r²SCAN-D4//rev-vdW-DF2 predicts that solid Al(C9H11F6N2O)(Me)2 (C9H11F6N2O has SMILES CN(C)CCN=C(C=C([O-])C(F)(F)F)C(F)(F)F) (molecular crystal, space group P21/c, 4 formula units per primitive cell, hypothetical packing copied from the In analogue, an ordered model of a disordered crystal) (remark: the same calculation in rev-vdW-DF2 missed its lab check on differences between like compounds) has an E_sub (no ZPE or thermal corrections) of 101.4 kJ/mol, an enthalpy of sublimation at 298 K of 95.3 kJ/mol and a D4 term of the sublimation energy excluding zero-point and thermal effects of 57.7 kJ/mol. LDA on rescaled PBEsol geometries gives the step along the [1-210] direction, of the type produced by an offcut toward (10-10), on the (10-11)-oriented surface of Ru (space group P63/mmc, hexagonal) (unreconstructed, terrace ending in a close pair of planes, one layer high, from the vicinal (20-21) surface with terraces 8.5 Å wide, second lowest-energy edge termination in PBEsol, whose least coordinated atom is Ru with 6 neighbours) (remark: the same calculation in r2SCAN+rVV10 missed its lab check; depends on the convention for the terraces' area, here their perpendicular projection) a step energy per repeat unit along the edge of 863 meV and a formation energy per unit length of step edge of 322.8 meV/Å. r²SCAN+rVV10 gives wurtzite-type Al0.83Sc0.17N with yttrium substituted on 8.33% of the cation sites (stress-free, one quasi-random Al36Sc8Y4N48 cell, single domain) (remark: not checked against measurements) a piezoelectric tensor component e33 of 2.16 C/m2, a piezoelectric tensor component e31 of -0.73 C/m2, a piezoelectric tensor component e15 of -0.32 C/m2 and a thin-film piezoelectric stress constant e31,f (clamped) of -1.82 C/m2. ωB97M-V/SMD//B3LYP-D4 with no outer waters and a literature proton hydration energy gives the aqueous equilibrium [Au(H2O)4]³⁺ ⇌ [Au(OH)(H2O)3]²⁺ + H⁺ (remark: this method missed its lab check; the method's mean absolute error on like measurements is 4.1 log units) a pKa value at 25 °C of -19.7 and a standard reaction free energy ΔG° at 25 °C of -112.4 kJ/mol. r²SCAN-D4//ωB97X-D3(BJ) predicts that the gas-phase reaction Hf(CH3O)(MeCp)2(CH3) + SiH3OH → Hf(OSiH3)(CH3O)(MeCp)(CH3) + MeCpH (second reactant: a molecular model of a lone silanol, in its smallest model; surface modeled: silica; MeCpH: 1-methylcyclopentadiene) (remark: not checked against measurements) has an activation enthalpy ΔH‡ at 298 K for the singlet pathway from isolated reactants of 32.1 kJ/mol. r²SCAN+rVV10 gives the ferroelectric orthorhombic phase of HfO2 with 12.5% Si on cation sites, the dopants filling neighbouring cation layers perpendicular to [100] one after another (stress-free, Hf28Si4O64 cell) a mean Z* of Si of 4.19 e, a mean Z* of Hf of 5.17 e and a mean Z* of O of -2.52 e. HSE06 + Boltzmann transport with a constant mean free path predicts that LuPdGa (space group Pnma, orthorhombic) (r2SCAN structure, axes b < a < c) (remark: the same calculation in r2SCAN missed its lab check; may not be converged; so anisotropic that a polycrystal's value can lie far from the mean) has an apparent carrier density 1/(e·abs(⟨RH⟩)) at 295 K of 15.9 ×10²² cm⁻³ and a Hall mobility at 295 K divided by the mean free path in nm of 0.278 cm² V⁻¹ s⁻¹. RPBE//r²SCAN+rVV10 predicts that the reaction N-Hf(NH2)2(NEtMe)* + NH3 → N-Hf(NH2)3* + HNEtMe (co-reactant's ligand exchange; following N-H* + Hf(NEtMe)4 → N-Hf(NEtMe)3* + HNEtMe and then N-Hf(NEtMe)3* + NH3 → N-Hf(NH2)(NEtMe)2* + HNEtMe and then N-Hf(NH2)(NEtMe)2* + NH3 → N-Hf(NH2)2(NEtMe)* + HNEtMe; the grafted Hf is bonded to one NH and one NH2 of the surface) on β-Si3N4(0001) surface with 6.0 NH2/nm² and 6.0 NH/nm² (1.50 nm² cell) (remark: r2SCAN+rVV10 missed its lab check on barriers) has an activation barrier from the adsorbed state of 0.66 eV, an energy of the transition state above the separated reactants of 0.59 eV, a reverse activation energy from the adsorbed products of 0.24 eV and an overall kinetic barrier for reaction and desorption (largest cumulative climb between any state and a later one) of 0.66 eV. collision-limit rate theory on CCSD(T)//ωB97X-D3(BJ) gives the homogeneous gas-phase ligand metathesis AlF3 + SiH3N(CH3)2 → Al(N(CH3)2)F2 + SiH3F (remark: not checked against measurements; no saddle was found, and the real rate may be far lower; the pair may be trapped as a complex) a log10 of an upper limit on the rate constant (cm³ molecule⁻¹ s⁻¹) at 100 °C in the high-pressure limit of -10.2, a log10 of an upper limit on the rate constant (cm³ molecule⁻¹ s⁻¹) at 200 °C in the high-pressure limit of -10.2, a log10 of an upper limit on the rate constant (cm³ molecule⁻¹ s⁻¹) at 300 °C in the high-pressure limit of -10.1 and a log10 of an upper limit on the rate constant (cm³ molecule⁻¹ s⁻¹) at 400 °C in the high-pressure limit of -10.1. RPBE//rev-vdW-DF2 predicts that the reaction CCHCHCO* + O* → CCCHCO* + OH* on the W(110) surface (remark: not checked against measurements) has a ΔE of reaction with adsorbates at infinite separation of 1.29 eV. ωB97M(2)//PBE0-D3(BJ) predicts that the gas-phase reaction PCl2(NiPr2) → PCl2 + NiPr2 (remark: not checked against measurements) has an enthalpy of bond dissociation at 298 K of 309.6 kJ/mol. r²SCAN on r²SCAN+rVV10 geometries predicts that a surface Hf atom (bonded to 6 O and H; 1.6 Å below the adsorbate-free surface's top heavy atom; one of 2 alike) beside intact adsorbed Si2H6 on hydroxylated monoclinic HfO2(-111), with 2.3 terminal OH and 2.3 bridging OH per nm² (coverage 0.76 per nm²) has a Bader atomic charge q(Hf) in the electronic ground state of 2.60 e and an atoms-in-molecules (AIM) charge on Hf with the core vacancy present and its charge counted of 2.69 e. ωB97M-V/SMD//B3LYP-D4 predicts that the aqueous cleavage of the Si-N bond of Si(NHSiH3)3-NH2 (a cluster model of silicon nitride) by HF with H3PO4 (3 further explicit waters, etchant at 1 mol/L, its parts already together, associative path) (remark: this method missed its lab check; the change with temperature is unreliable; ωB97M-V's Si-N barriers are far below those from measured etch rates) has a ΔG‡ at 80 °C (maximum rise in G from the reactants or any prior on- or off-path minimum) of 67.3 kJ/mol, a lg(k/s⁻¹) per bond from Eyring theory at 80 °C and c(preassociated etchant) = 1 mol/L of 2.9, a ΔG‡ at 160 °C (maximum rise in G from the reactants or any prior on- or off-path minimum) of 66.7 kJ/mol and a lg(k/s⁻¹) per bond from Eyring theory at 160 °C and c(preassociated etchant) = 1 mol/L of 4.9. scalar-relativistic r²SCAN gives an isolated pair of neutral Se and Sn atoms (lowest electronic state found, spin-unrestricted) (remark: spin-contaminated, so the true ground state's may differ) a net unpaired electron count at an internuclear distance of 0.5 Å of 0.00. r²SCAN on HSE06 geometries gives a Cl dopant on a N site (Cl_N) in wurtzite AlN (charge -1, spin 1/2, about Cs symmetry, nucleus: Cl with 4 Al at 2.10 to 2.36 Å, part of the defect, 2.31 Å from the atom with the most spin) a spin-up minus spin-down electron count in the atom's Voronoi cell of 0.070 electrons. PBE0-D3(BJ) predicts that the gas-phase reaction SiH4 → SiH3 + H has a d_reactant(Si-H), leaving ligand of 1.484 Å, a total Wiberg-Mayer bond order to the leaving ligand of 0.98, an inverse compliance constant of the breaking bond of 286 N/m, a QTAIM charge of the leaving ligand in the reactant of -0.67 e and a ΔE_elec for dissociation into unrelaxed fragments of 385 kJ/mol.